Computed values

r2SCAN+rVV10 run on monoclinic C3H3F3LiNO3S in P21/c finished: average F Bader charge = -0.67 e
r2SCAN run on monoclinic PdAgF6 in Cc finished: ⟨V_Bader⟩(Ag) = 14.8 Å3, ⟨V_Bader⟩(Pd) = 10.4 Å3, ⟨V_Bader⟩(F) = 13.3 Å3
r2SCAN+rVV10 run on KNa2Tl3Br6 in C2/m finished: energy separation ΔE to the next valence band = 0.25 eV
r2SCAN+U run on LiCeSnCl6 in P-31c finished: formation energy from the elements = -1.99 eV per atom
r2SCAN run on orthorhombic Fe3Y2Ge5 in Ibam finished: net spin moment = 0.00 Bohr magnetons per atom
r2SCAN run on orthorhombic Zr2HfSb3 in Cmcm finished: mean local plus induced spin moment per Hf atom = 0.08 μ_B, mean local plus induced spin moment per Zr atom = 0.07 μ_B
r2SCAN run on orthorhombic AlRuY in Pnma finished: ⟨V_Bader⟩(Y) = 15.2 Å3, ⟨V_Bader⟩(Ru) = 30.9 Å3, ⟨V_Bader⟩(Al) = 10.6 Å3
r2SCAN run on orthorhombic PdY4Si3 in Pmm2 finished: Drude plasma frequency = 2.59 eV, square root of the mean-square Fermi velocity = 3.39 ×10⁵ m/s, product of electrical resistivity ρ and carrier mean free path λ = 27.7 ×10⁻¹⁶ Ω m², minimum unscreened plasma frequency = 1.61 eV, plasma frequency along the direction where it is highest = 3.54 eV, figure of merit ρλ along the optimal transport axis = 16.7 ×10⁻¹⁶ Ω m²
r2SCAN+rVV10 run on cubic BiInZn in F-43m finished: reflectance at a wavelength of 450 nm = 64 %, reflectance at a wavelength of 550 nm = 76 %, reflectance at a wavelength of 633 nm = 70 %, reflectance at a wavelength of 650 nm = 70 %
r2SCAN run on tetragonal In2Pt9Sb in P4/mmm finished: reflectance at a wavelength of 450 nm = 59 %, reflectance at a wavelength of 550 nm = 65 %, reflectance at a wavelength of 633 nm = 64 %, reflectance at a wavelength of 650 nm = 64 %
r2SCAN+rVV10 run on monoclinic PaYS4 in C2/m finished: ΔE_hull = 53 meV atom⁻¹, E_coh = 5.91 eV per atom, density ρ = 4.61 g/cm^3, ΔEf with SOC = -2.006 eV per atom
r2SCAN run on rhombohedral PbCdSe2O8 in R-3 finished: energy separation ΔE to the next valence band = 0.00 eV